DFT results

| Formula | System | Theory | Remark | Result |
|---|---|---|---|---|
| interstitial oxygen near the interface between amorphous SiO₂ and amorphous InGaZnO₄ in model 2 | 5.2 Å into the amorphous InGaZnO4 from interface 2, bonded to 1 O at charge +2, bonded to 1 Si + 2 Zn at charge -2 | r2SCAN | one site in one model; a metastable level in HSE06; the glass itself may hold the carrier; its depth differs with its charge; the same calculation in HSE06 missed its lab check | transition level above valence band of amorphous InGaZnO4 (-1/-2) 0.61 eV |
| N-on-O substitutional defect near the amorphous Al₂O₃/amorphous InGaZnO₄ heterointerface | 0.2 Å into the amorphous InGaZnO4 from interface 1 | HSE06 | one site in one model; one charge is only metastable; the glass itself may hold the carrier; includes a wider rearrangement of the stack; its depth differs with its charge; this method missed its lab check | transition level above valence band of amorphous InGaZnO4 (+4/+3) 3.24 eV |